DFT results

1. rock-salt titanium(III) nitride: DFT (PBE) bulk modulus B 278 GPa; vs observed: bulk modulus 325 GPa (cubic)
2. rhombohedral graphite (carbon) (space group #166), started as C2/m: r2SCAN+rVV10 bulk modulus B 166 GPa; vs observed: C (diamond, Fd-3m): bulk modulus 443 GPa
3. B3 zinc monoxide: DFT (PBEsol) bulk modulus B 145 GPa; vs observed: ZnO (4-coordinated): bulk modulus 142.6 GPa
4. orthorhombic Ga$_2$Al$_2$N$_3$P (space group #25): PET-OMAD-S (machine-learned potential) bulk modulus B 150 GPa
5. trigonal AlWN$_2$ (space group #164): PET-OMat-S (machine-learned potential) bulk modulus B 309 GPa
6. ScAs (space group Fm-3m), on the lattice of ScSb: DFT (PBEsol) bulk modulus B 35 GPa
7. AlP (space group P63mc), on the lattice of AlAs: MACE-MPA-0 (machine-learned potential) bulk modulus B 59 GPa; vs observed: unstrained AlP (F-43m): bulk modulus 95 GPa
8. trigonal Ga$_2$AlAs$_3$ (space group #156): PBEsol+D3 bulk modulus B 73 GPa
9. rock-salt VC (space group Fm-3m): PET-MAD-S 1.6 (machine-learned potential) bulk modulus B 248 GPa
10. EuRhPdAl9 (space group P-6m2): SevenNet-l3i5 (machine-learned potential) bulk modulus B 80 GPa
11. tetragonal Cd$_2$HgTe$_3$ (space group #119): PET-OMat-S (machine-learned potential) bulk modulus B 33 GPa
12. cubic CsKTe (space group #216), on the lattice of CsKSe: DFT (PBEsol) bulk modulus B 26 GPa
13. Ag3Hg (space group Pm-3m), on the lattice of Ti3Hg: PET-OMAD-S (machine-learned potential) bulk modulus B 124 GPa
14. tetragonal LaHgAl$_3$ (space group #107): SevenNet-0 (machine-learned potential) bulk modulus B 73 GPa
15. GeSi2 (space group P3m1): DFT (r2SCAN) bulk modulus B 89 GPa
16. InSn (space group P63/mmc): PBE+D3(BJ) bulk modulus B 43 GPa
17. W2ReO9 (space group P-3m1): PET-OMAD-S (machine-learned potential) bulk modulus B 237 GPa
18. monoclinic Nb$_4$CN$_3$ (space group #8): MACE-MPA-0 (machine-learned potential) bulk modulus B 354 GPa
19. tetragonal NiCo$_2$AgAl$_2$ (space group #115): EAM (force field) (remark: doubtful: it relaxed to a cell whose proportions differ from the given one's by over 8%) bulk modulus B 86 GPa
20. monoclinic SrMn$_2$O$_4$ (space group #15): PET-OMat-S (machine-learned potential) bulk modulus B 99 GPa
21. NaKTaNbO6 (space group R3): SevenNet-l3i5 (machine-learned potential) (remark: doubtful) bulk modulus B 137 GPa
22. TiSi2TaC4 (space group P3m1): PET-OMAD-S (machine-learned potential) bulk modulus B 190 GPa
23. monoclinic Ga$_3$AlAs$_3$Sb (space group #8): MACE-MPA-0 (machine-learned potential) bulk modulus B 59 GPa
24. rock-salt InN (space group Fm-3m): DFT (LDA) bulk modulus B 189 GPa; vs observed: bulk modulus 163 GPa (rock-salt, high-pressure phase, zero-pressure value, energy-dispersive XRD)